Simulation summary

Compound	Symmetry	System	Method	Remark	Result
PtVNi	P4/mmm	2 + 2 superlattice	GGA-PBEsol	-	magnetic moment per atom 0.2 μ_B/atom
Al2LaSbO6	P4/mmm	1 + 1 superlattice	mBJ	doubtful	conduction-band effective mass 0.77 m_0
AuAgCs₂O₂	Amm2	2 + 2 superlattice	r²SCAN	-	conduction-band effective mass 0.94 m_0
InAlGaN2Sb	Cm	1 + 1 superlattice	MACE-MPA-0 (machine-learned potential)	-	ΔHf -0.3 eV atom⁻¹